Calculations on neutral-water cleavage of the Si-Si bond in SiF3-SiF3, a cluster model for silicon, in the aqueous phase (3 additional explicit water molecules, pure water, associative mechanism) with ωB97M-V/C-PCM//B3LYP-D4 (remark: this method missed its lab check) yield a ΔG(separated reactants → reactant complex) at 25 °C of -10.3 kJ/mol, a Gibbs energy of the first transition state relative to the separated reactants (2 Si-O bonds form, 25 °C) of -4.0 kJ/mol, a ΔG for forming the first intermediate, an adduct, from the separate reactants at 25 °C of -21.7 kJ/mol, a ΔG_TS2 (Si-O breaking + H transfer, T = 25 °C, relative to the free reactants) of 0.1 kJ/mol, a G(INT2, adduct) − G(separated reactants) at 25 °C of -11.6 kJ/mol and a Gibbs energy of the third transition state relative to the separated reactants, Si-Si breaks, 25 °C of 36.4 kJ/mol.
Calculations on cleavage of the B–N bond between B(NH2)2 and NHB(NH2)2 by OH⁻ (aq), cluster model of BN (microsolvated by 3 extra waters, 1 mol/L etchant, associative route) with LC-ωPBE-D3(BJ)/SMD//B3LYP-D4 (remark: this method missed its lab check) yield a ΔG(separated reactants → reactant complex) at 25 °C of 36.1 kJ/mol, a relative Gibbs energy of TS1 (B-O formation, 25 °C, separated reactants taken as zero) of 104.3 kJ/mol, a ΔG for forming the first intermediate, an adduct, from the separate reactants at 25 °C of 59.8 kJ/mol, a ΔG‡(TS2, H transfer) measured from the separated reactants at 25 °C of 72.1 kJ/mol, a G(INT2, adduct) − G(separated reactants) at 25 °C of 67.5 kJ/mol and a Gibbs energy ΔG of the B–N bond-breaking transition state TS3 at 25 °C referenced to infinitely separated reactants of 80.4 kJ/mol.
With LC-ωPBE-D3(BJ)/SMD//B3LYP-D4, we obtain for the Cd-Te bond-breaking step in wet etching of CdTe (modeled by the Cd(OH)(H2O)2-TeH cluster) by liquid water (+3 explicit H2O, pure H2O, hydrolysis) (remark: this method missed its lab check; a structure keeps a stray imaginary mode; includes the metal's uptake of water; the metal may hold too few waters) a ΔG(separated reactants → reactant complex) at 25 °C of -1.3 kJ/mol, a transition-state Gibbs energy with respect to the separated reactants (Cd–Te scission, 25 °C) of 55.4 kJ/mol and a ΔG_PC relative to isolated reactants (T = 25 °C) of 47.0 kJ/mol.
Calculations on the aqueous cleavage of the Si-Si bond of SiH2F-SiH3 (a cluster model of silicon) by NH2O⁻ (3 further explicit waters, etchant at 1 mol/L, associative path) with ωB97M-V/SMD//B3LYP-D4 (remark: this method missed its lab check) yield a ΔG(separated reactants → reactant complex) at 25 °C of 21.5 kJ/mol, a ΔG for forming the first intermediate, an adduct, from the separate reactants at 25 °C of -25.9 kJ/mol, a Gibbs free energy of TS2 (Si–O bond formation) relative to the separated reactants at 25 °C of 10.7 kJ/mol, a G(INT2, adduct) − G(separated reactants) at 25 °C of 0.6 kJ/mol, a Gibbs energy of the third transition state relative to the separated reactants, Si-Si breaks, 25 °C of 8.7 kJ/mol and a Gibbs free energy of intermediate 3 (bond cleaved, new group on the central atom) relative to the separated reactants at 25 °C of -32.8 kJ/mol.
With r2SCAN-D4/SMD//B3LYP-D4, we obtain for the breaking of the Si-N bond by HF2⁻(aq) in SiN_x modeled as the cluster SiF3-NHSiF3 (microsolvated by 3 extra waters, 1 mol/L etchant, associative route) (remark: this method missed its lab check) a ΔG(separated reactants → reactant complex) at 25 °C of 14.8 kJ/mol, a relative Gibbs energy of TS1 (Si-O formation, 25 °C, separated reactants taken as zero) of 18.1 kJ/mol, a ΔG for forming the first intermediate, an adduct, from the separate reactants at 25 °C of -30.3 kJ/mol, a G(INT2, adduct) − G(separated reactants) at 25 °C of -32.2 kJ/mol, a ΔG(separated reactants → TS3, 25 °C) for Si–F formation coupled with 2 H transfers of 3.8 kJ/mol and an Int3 adduct free energy vs. free reactants (25 °C) of -28.3 kJ/mol.
With r2SCAN-D4/SMD//B3LYP-D4, we obtain for the aqueous cleavage of the Mo-O bond of MoO2(OH)-OMoO2OH (a cluster model of MoO3) by water (3 further explicit waters, in pure water, hydrolysis) (remark: this method missed its lab check; includes the metal's uptake of water; the metal may hold too few waters; forms with a further bridge, which can be much lower, were left out) a ΔG(separated reactants → reactant complex) at 25 °C of -18.5 kJ/mol and a ΔG_PC relative to isolated reactants (T = 25 °C) of 6.0 kJ/mol.
With r2SCAN-D4/SMD//B3LYP-D4, we obtain for the aqueous oxidation of the Ge-H bond of Ge(GeH3)3-H (a cluster model of germanium) by H2O2 with F⁻ (3 further explicit waters, etchant at 1 mol/L, its parts already together, one-step oxidation) (remark: this method missed its lab check) a ΔG(separated reactants → reactant complex) at 25 °C of 19.0 kJ/mol, a ΔG‡ (separated-reactant reference), Ge-O and H-O formation with Ge-H and O-O rupture and H transfer, 25 °C of 87.6 kJ/mol and a ΔG_PC relative to isolated reactants (T = 25 °C) of -328.5 kJ/mol.
Calculations on the Si–O cleavage reaction Si(CH3)(OH)2–OSi(OH)3 + HF + HCl in water (cluster model of low-k OSG) (associative mechanism, 3 additional explicit waters, preformed etchant complex at 1 mol/L) with LC-ωPBE-D3(BJ)/SMD//B3LYP-D4 (remark: this method missed its lab check) yield a ΔG(separated reactants → reactant complex) at 25 °C of 13.2 kJ/mol, a ΔG(separated reactants → TS1) for Si-F formation with 2 H transfers at 25 °C of 48.5 kJ/mol, a ΔG for forming the first intermediate, an adduct, from the separate reactants at 25 °C of 38.7 kJ/mol, a ΔG‡(TS2, H transfer) measured from the separated reactants at 25 °C of 45.8 kJ/mol, a G(INT2, adduct) − G(separated reactants) at 25 °C of 42.3 kJ/mol and a ΔG_PC relative to isolated reactants (T = 25 °C) of 3.4 kJ/mol.
Calculations on the aqueous Si-Si cleavage reaction between HF and the SiH(SiH3)2-SiH3 cluster model of silicon (microsolvated by 6 additional H2O, c(etchant) = 1 mol/L, direct path without an adduct) with ωB97M-V/SMD//B3LYP-D4 (remark: this method missed its lab check) yield a ΔG(separated reactants → reactant complex) at 25 °C of 26.9 kJ/mol, a TS Gibbs energy relative to the separated reactants at 25 °C (Si-F formation, Si-Si rupture, H transfer) of 117.0 kJ/mol and a ΔG_PC relative to isolated reactants (T = 25 °C) of -41.0 kJ/mol.
Calculations on the aqueous SiF3-OSiH3 + HF reaction (Si–O cleavage, SiO2 cluster model) (no extra explicit waters, [etchant] = 1 mol/L, by an associative mechanism) with PBE0-D3(BJ)/SMD//B3LYP-D4 (remark: this method missed its lab check) yield a ΔG(separated reactants → reactant complex) at 25 °C of 16.2 kJ/mol, a Gibbs free energy of the first transition state (Si-F bond formation and H transfer) relative to the separated reactants at 25 °C of 101.4 kJ/mol, a G_rel of the intermediate (adduct, 25 °C, separated reactants as reference) of 21.1 kJ/mol and a ΔG_PC relative to isolated reactants (T = 25 °C) of 19.4 kJ/mol.
Calculations on the aqueous cleavage of the Zr-O bond of Zr(OH)3-OZr(OH)3 (a cluster model of ZrO2) by H3PO4 (1 further explicit water, etchant at 1 mol/L, a path on which the metal first binds the new group) with PBE0-D3(BJ)/SMD//B3LYP-D4 (remark: this method missed its lab check; includes the metal's uptake of water; the metal may hold too few waters; forms with a further bridge, which can be much lower, were left out) yield a ΔG(separated reactants → reactant complex) at 25 °C of -44.8 kJ/mol, a free energy of intermediate 1 (bond not yet cleaved, new ligand other than water bound to the metal) at 25 °C with respect to the separated reactants of -80.7 kJ/mol, a ΔG‡(TS2, H transfer) measured from the separated reactants at 25 °C of -63.6 kJ/mol, a G(INT2) − G(separated reactants) at 25 °C (bond intact, new non-aqua ligand on the metal) of -80.2 kJ/mol, a G_rel of the 3rd TS (Zr-O bond-forming step, T = 25 °C, zero at separated reactants) of -60.3 kJ/mol and a relative Gibbs energy of IM3 (bond unbroken, new non-aqua ligand on the metal center, separated reactants = 0, 25 °C) of -92.8 kJ/mol.
Calculations on Si–Ge bond oxidation by aqueous H2O2/NH3 in the SiH(GeH3)(OH)-GeH3 cluster model of SiGe (extra explicit H2O: 3, etchant: 1 M and preassociated, oxidation: multistep) with LC-ωPBE-D3(BJ)/SMD//B3LYP-D4 (remark: this method missed its lab check) yield a ΔG(separated reactants → reactant complex) at 25 °C of 18.2 kJ/mol, a Gibbs free energy of the first transition state (Si-O bond formation and H transfer) relative to the separated reactants at 25 °C of 38.7 kJ/mol, a G_rel of the intermediate (adduct, 25 °C, separated reactants as reference) of 35.1 kJ/mol, a relative free energy ΔG of transition state 2 (H transfer accompanying Ge–O formation and rupture of Si–Ge and O–O) at 25 °C with the separated reactants taken as zero of 67.6 kJ/mol and a ΔG_PC relative to isolated reactants (T = 25 °C) of -428.6 kJ/mol.